Computed values

PtNi3 in R-3m, (10-10) face, slab thickness = 6.0 Å by LDA => work function 5.21 eV
LaFeGe3 in I4mm, (100) face, slab thickness = 8.6 Å by r²SCAN (remark: doubtful) => work function 3.81 eV
Mg4IrPtAl2 in P-6m2, (11-20) surface, 8.6 Å film by SG4 => work function 4.14 eV
Zr3NbN4 in R-3m, (11-20) surface, 4.8 Å film by GGA-PBEsol => work function 3.33 eV
ditantalum silicide in Pnma, (100) face, slab thickness = 6.7 Å by HSE => work function 3.54 eV
V3Ru2Fe2 in R-3m, (0001) face, slab thickness = 11.8 Å by r²SCAN (remark: doubtful) => work function 4.25 eV
NiBiSe, (001) film, about 9 Å thick, with In for the outermost Bi by GGA-PBEsol => work function 4.25 eV
Zn2In3 in P4/mbm, (100) surface, 10.8 Å film by r2SCAN+SOC => work function 4.19 eV
Sc3Rh2PdGa3 in P-62m, (10-10) face, slab thickness = 12.4 Å by HSE => work function 3.79 eV
HfPtSi in P2_1/m, (010) face, slab thickness = 3.9 Å by GGA-PBEsol => work function 4.50 eV
Ni5AsTe2 in I4/mmm, sheet, 1 layer by r2SCAN+rVV10 => work function 4.27 eV
PdZn3 in Pm-3m, (111) face, slab thickness = 6.6 Å by GGA-PBEsol => work function 4.78 eV
LaRh2SbAs in P4/nmm, (100) face, slab thickness = 8.8 Å by HSE => work function 4.04 eV
AgCu2AuSn2 in Cmcm, (010) face, slab thickness = 12.6 Å by HISS (remark: doubtful) => work function 4.46 eV
Mo8Ru in I4/mmm, (110) face, slab thickness = 19.8 Å by GGA-PBEsol => work function 4.86 eV
Sr2Au in Pnnm, (001) face, slab thickness = 4.5 Å by BLYP => work function 2.53 eV
Mg5Pd4Sn in P4/mmm, (110) face, slab thickness = 6.6 Å by r2SCAN+D3(BJ)-ATM => work function 4.09 eV
UCuSb2 in P4/nmm, (101) face, slab thickness = 11.7 Å by N12 => work function 4.05 eV
Hf3Ti3Ge2Si in P-62m, (10-10) face, slab thickness = 18.1 Å by r²SCAN => work function 3.76 eV
Sc2MnRh3 in Cmmm, (010) surface, 6.6 Å film by HSE => work function 4.10 eV
CaAs2 in Pnma, (001) face, slab thickness = 5.2 Å by GGA-PBEsol (remark: doubtful) => work function 3.18 eV
Ni4Au2Sn7 in C2/m, (100) face, slab thickness = 19.7 Å by HSE => work function 4.52 eV
MoRuNi in P2_1/m, (010) face, slab thickness = 10.6 Å by r2SCAN+rVV10 => work function 4.92 eV
BaScSn in P4/nmm, (100) surface, 9.9 Å film by GGA-PBEsol => work function 2.95 eV